DFT results

bare anatase TiO2(101), ordered monolayer of the carboxylic acid C13H26O2 (R-COOH → RCOO* + H*, R = dodecyl, H* on a surface anion), 5.17 molecules per nm², 2 per cell
functional: rev-vdW-DF2
number of gauche defects in the chains: 0 per cell
average number of bonds between adsorbate and surface, Nb: 1 per molecule
avg. bond length, adsorbate O to substrate Ti: 1.96 angstrom

ZnO:Be (16.7 cat%), layered hexagonal structure with the layers fixed flat, relaxed lattice parameters and positions (zero stress), one Zn40Be8O48 SQS, no configurational averaging
functional: HSE06 on r²SCAN+rVV10 geometries
remark: not checked against measurements
ΔEv relative to wurtzite (anion alignment): -0.06 eV
ΔCBM vs. wurtzite, anion alignment: 0.01 eV

rearranged configuration of the OH-covered amorphous Al2O3 surface after exchange of 5.4 OH groups per nm² for Cl, periodic surface cell, 1.11 nm² in area
functional: r²SCAN+rVV10
remark: a rebuilt layer, which a real surface needn't reach; from a provisional projection; one patch of a glass that a learned potential made
mean Cl-Al ICOHP for added Cl bonded to 1 Al: -7.32 eV
mean Cl-Al bond order (ICOBI) for added Cl bonded to 1 Al: 0.86

clean Mo(110) vs. AlN(0001) with 75% of the top-layer Al atoms capped by NH2 and the other 25% by NH3, initial uptake of MoCl5 after the inhibitor pyridine (100 Pa; a layer with a one-molecule gap in each cell wherever it stays), precursor pressure of 10 Pa
functional: transition-state theory on rev-vdW-DF2//r²SCAN+rVV10 (no better than guessing on published processes)
remark: this method missed its lab check on sticking probabilities; first steps on ideal surfaces, not a film's selectivity; this approach missed its lab check on selectivity; uptake on AlN may be too low; uptake on Mo(110) may be too high
lg of the substrate-to-substrate uptake rate ratio, Mo(110) divided by AlN, T = 250 °C: 4.6
lg of the substrate-to-substrate uptake rate ratio, Mo(110) divided by AlN, T = 400 °C: 4.5

pair of neutral Ba and Au atoms in vacuum, sign convention: + for a positive Au end, state: lowest found
functional: scalar-relativistic r²SCAN
dipole moment at R = 0.4 Å: -3.91 D
dipole moment at R = 0.45 Å: -2.94 D
dipole moment at R = 0.5 Å: -0.75 D
dipole moment at R = 0.6 Å: -2.32 D
dipole moment at R = 0.7 Å: -1.77 D
dipole moment at R = 0.8 Å: 1.80 D

amorphous HfO2 with 6.7 OH per nm², recoil ejection of OH from the surface, kick along the outward normal to the group OH as a whole, which has 1 O-Hf bond to the surface and whose O lies 0.54 Å below the highest atom, 1.19 nm² cell at 0 K, one trajectory after a recoil of 6.675 eV
functional: r²SCAN molecular dynamics
remark: a learned potential made the glass
maximum substrate atom displacement at the moment of OH escape: 0.37 angstrom

adsorbed AlH2F on Al-terminated Al3Ta(110)
functional: detailed balance with unit sticking on RPBE//rev-vdW-DF2
remark: the same calculation in rev-vdW-DF2 missed its lab check on binding energies
log10 of the desorption rate constant in s⁻¹ at 200 °C: 1.1
log10 of the desorption rate constant in s⁻¹ at 300 °C: 3.9
log10 of the desorption rate constant in s⁻¹ at 400 °C: 5.8

gas-phase ion-pair dissociation e⁻ + GaH2(AsH3) → GaH(AsH3)⁺ + H⁻ + e⁻
functional: PBE0-D3(BJ)//ωB97X-D3(BJ)
remark: not checked against measurements
thermodynamic threshold energy at 0 K: 8.57 eV

amorphous Ga2O3, mean spectrum of 8 random O atoms, defect-free, quenched sample 4, 1 eV broadening, energy scale calibrated to ZnO's measured peak
functional: LAK with a full core hole on r²SCAN geometries
remark: such values missed their lab check; a learned potential made the glass
photon energy at which the O K-edge absorption cross section first reaches 0.25 Mb: 532.67 eV
O K-edge XAS centroid (528–548 eV): 538.90 eV
oxygen K-edge absorption peak energy (1st of 2 peaks): 534.4 eV
O K-edge photoabsorption peak location (no. 2 of 2): 539.3 eV

crystalline Si(001) with a nitrided SiO2 overlayer, N atom (bonded to 3 Si at 1.71 to 1.83 Å; 3.4 Å from the defect's centre; 0.4 Å into the amorphous SiO2 from the interface) at a Si dangling bond (backed by three Si) (charge -1; 1.0 Å into the Si from the interface) in a stack
functional: PBEsol ΔSCF on HSE06 geometries
remark: atoms' shifts narrowly missed their lab check; one small model of the interface
B.E. of the N 1s photoelectron line w.r.t. Ev of Si, after calibration to one measured line: 397.45 eV

Al substituting for Sc at the Al3Sc(111)/N-terminated TiN(111) coincidence interface, 0.87 nm² per antisite atom, 1:4 surface unit cells, rotation angle 0°, misfit strains of -3.4% and -3.4% taken up by TiN
functional: DFT (PBEsol)
remark: not checked against measurements; an idealized interface, with no sites tried inside the TiN
minimum segregation energy over all sites, relative to a substitutional site in bulk Al3Sc (negative if bound): -1.10 eV

Pt(MeCp)Me3 adsorbed on bare Ru(0001), adsorbed as the whole molecule, 0.99 per square nanometre
functional: r²SCAN+rVV10
remark: this method missed its lab check; partly dissociated, with a bond stretched by over 18%; at best metastable, as a reacted form is lower in r2SCAN+rVV10
electronic adsorption energy ΔE_ads, exothermic negative: -1.84 eV

amorphous SiO2 on β-Ga2O3(-201), mean line of the regular Si atoms inside the amorphous SiO2 in a stack
functional: HSE06 ΔSCF
remark: one small model of the interface
core-level Si 2p binding energy (from the valence band maximum of β-Ga2O3, calibrated to one measured line): 100.31 eV

nitrogen substituting for oxygen in amorphous InGaZnO4 generated with a cooling rate of 270 K/ps, charge -1, as a nitride ion, with N bonded to Ga at 1.88 Å, Zn at 2.13 Å, In at 2.14 Å, In at 2.24 Å
functional: DFT (r2SCAN)
remark: a learned potential made the glass
wavenumber of the highest harmonic normal mode of the defect in a frozen host: 668 cm⁻¹
Bader effective charge of that N: -1.52 e

Zn_Hf point defect close to the interface of amorphous HfO2 on amorphous InGaZn4O7, 5-coordinated site (all O) in amorphous HfO2, 1.0 Å away from interface 1
functional: hybrid DFT (HSE06)
remark: one site in one model
net spin moment of the cell at charge 0: 0.00 μB
closest-neighbor bond length of the Zn atom, to O, charge state 0: 1.895 angstrom
intrinsic atomic orbital (IAO) partial charge of Zn in charge state 0: 1.50 e

NiAl (nickel monoaluminide) (space group Pm-3m), self-supporting film (orientation (110), thickness 1.21 nm), slab of 6 atomic layers, ordered O adlayer (8.6 atoms/nm²) on the top surface
functional: DFT (r2SCAN)
remark: not checked against measurements
oxygen adsorption energy ΔE_ads per adatom (referenced to ½ O2, negative if favorable, without zero-point correction): -3.66 eV

pristine W(110), inhibitor layer of ethanol (bound by EtOH → C2H5O* + ½ H2), 1.48 nm² of surface per supercell
functional: optB88-vdW//r²SCAN+rVV10
remark: r2SCAN+rVV10 missed its lab check on layers' densities and losses
stepwise reaction energy per added molecule for a coverage increase from 5.4 to 6.1 molecules/nm²: -0.94 eV
stepwise reaction energy per added molecule for a coverage increase from 6.1 to 6.7 molecules/nm²: -0.96 eV
stepwise reaction energy per added molecule for a coverage increase from 6.7 to 7.4 molecules/nm²: -0.21 eV

gas-phase dissociative electron attachment e⁻ + SnH2Ph → SnHPh⁻ + H
functional: PBE0-D3(BJ)//ωB97X-D3(BJ)
remark: not checked against measurements
thermodynamic threshold energy at 0 K: 0.64 eV

gas-phase reaction Al(dmap)Cl2 → Al(CH3NCH2CH(CH3)O)Cl2 + CH3, dmap: 1-dimethylamino-2-propoxide
functional: CCSD(T)//PBE0-D3(BJ)
remark: not checked against measurements
enthalpy of reaction at 298 K: 336.8 kJ mol⁻¹

otherwise H-covered 4H-SiC(000-1) with bilayer steps, reaction SiHCl(g) → SiHCl* (addition to dangling bonds; one Si atom bonds to the bare site) at a bare Si atom at a step's edge, a neighbouring Si bears H, 2.62 nm² cell
functional: r²SCAN+rVV10
r(Si-Si), bond formed, in the product geometry: 2.39 angstrom

SiH3* → SiH2* + H* on the Ni/Si-terminated NiSi(010) surface (lattice parameters b < a < c)
functional: harmonic transition-state theory on rev-vdW-DF2
remark: this method missed its lab check on barriers; a pose with a barely broken bond is lower
log10(k1/s⁻¹), forward step, T = 200 °C: 8.7
log10(k1/s⁻¹), forward step, T = 300 °C: 9.4
log10(k1/s⁻¹), forward step, T = 400 °C: 9.8

CoSi2 (cobalt disilicide) (space group Fm-3m), fluorite-type structure, in uniaxial strain normal to (110), lateral lattice held
functional: DFT (r2SCAN)
remark: past the first instability in r2SCAN
true tensile stress at 15% strain: 30.5 GPa
true tensile stress at 18% strain: 32.1 GPa
true tensile stress at 21% strain: 32.9 GPa
true tensile stress at 24% strain: 33.0 GPa
true tensile stress at 27% strain: 32.6 GPa
true tensile stress at 30% strain: 31.9 GPa

quartz (silicon(IV) oxide) (space group P3_221), F-for-O substitution, C1-symmetric defect with net charge +1
functional: PBEsol at r²SCAN's lattice
mean F–Si distance (defect F to 2 Si neighbours): 1.765 angstrom

diamond (carbon), interstitial Si, neutral charge state, spin moment 2 μB, defect density 1×10²⁰ cm⁻³, within the RTA at 300 K
functional: HSE06 (partly with r²SCAN force constants) + T-matrix and Boltzmann transport
remark: the same calculation in r2SCAN missed its lab check; leaves out scattering by the defect's spin or reorientation; from a small supercell, whose images affect the defect strongly
phonon frequency at 50% thermal conductivity accumulation: 4.7 THz
phonon mean free path at 50% cumulative thermal conductivity: 2500 nm